low quartz (SiO₂), hydrogen at an interstitial site complexed with hafnium incorporated on the silicon sublattice, charge 0, spin 1/2, about C1 symmetry, nucleus: O with 2 Si at 1.61 Å, 2.46 Å from the atom with the most spin | PBEsol on HSE06 geometries (remark: this charge is never the stable one) | isotropic ¹⁷O hyperfine coupling a: -16.6 MHz | axial ¹⁷O hyperfine coupling b (A∥ = a + 2b): -3.07 MHz | quadrupole coupling eQVzz/h of ¹⁷O: -5.09 MHz | net spin on the atom (in its Voronoi cell): 0.018 electrons